formula	space group	system	theory	remark	result
Rb3K3Cd6AsP5	P31m	-	LAK	doubtful: it includes the strain energy of another functional's geometry	energy of mixing from RbKCd2P2 and RbKCd2As2 in the P-3m1 structure 1.013 meV/atom
ZrMoO4	Cmmm, #65	-	DFT (LDA)	-	density of states within about 0.4 eV of the Fermi level 0.425 states/eV per atom; spin polarisation near the Fermi level 68.48 %; largest spin moment on one atom 1.538 μB
AgCu2	P-3m1	(11-20) surface, 4.0 Å film	SG4	-	calculated band gap 0.00 eV
HfZrTaSe6	-	2D form	DFT-HSE06	-	density of states within about 0.4 eV of the Fermi level 0.325 states/eV per atom
Ta2Ru3Al	P4/mmm	-	MACE-MPA-0 (machine-learned potential)	-	elastic constant C44 105.1 GPa; Poisson's ratio (Hill average) 0.339; longitudinal speed of sound in a polycrystal 5.498 km/s; transverse speed of sound in a polycrystal 2.712 km/s; elastic Debye temperature 366.9 K
ordered GaP0.625As0.375	P1, #1	point defect P(As) (q = 0) (site 2 of 3), simulation box of 32 atoms	TM	-	calculated widest gap near the Fermi level 1.393 eV; calculated gap between filled and empty levels 1.393 eV
Mg3La3AuIn2	P31m, #157	-	optB86b-vdW	-	density of states within about 0.4 eV of the Fermi level 0.870 states/eV per atom
BaThP2O8	C2/c, #15	point defect V(P) (q = 0), pure-element reservoirs, 48-atom supercell	r²SCAN+D3(BJ)-ATM	doubtful: the cell isn't fully relaxed	formation energy 12.97 eV
(010) Au2GaSn2 surface	Cmc21, #36	19.4 Å thick layer	DFT-HSE06	doubtful: it includes the strain energy of another functional's geometry	surface energy 0.59 J/m²
ordered TiIn0.5Al0.5	P4/mmm, #123	-	DFT-r2SCAN	-	lattice constant a 2.895 Å; lattice constant c 8.341 Å; density 5.643 g/cm³; mean distance to the nearest neighbour 2.831 Å; mean distance from Ti to its 12 nearest neighbours 2.914 Å
(100) BaCo2Ga5 surface	Immm, #71	6.1 Å thick layer	DFT-r2SCAN	-	work function 3.55 eV
(100) PbCdSnTe3 surface	Imm2, #44	4.4 Å thick layer	DFT-r2SCAN	-	ionization potential 4.66 eV
(010) MoPt5 surface	Cmmm, #65	5.9 Å thick layer	DFT-PBEsol	-	density of states within about 0.2 eV of the Fermi level 1.440 states/eV per atom
Nb5Mo4Ru	P4/mmm, #123	-	GAM	doubtful: it includes the strain energy of another functional's geometry	formation energy -0.16 eV per atom
TlSbO4	Cmmm	-	DFT-HSE06	-	mean electron effective mass 0.18 electron masses
(11-20) Sc2CS surface	P63/mmc, #194	8.5 Å thick layer	r²SCAN+rVV10	-	surface energy 2.04 J/m²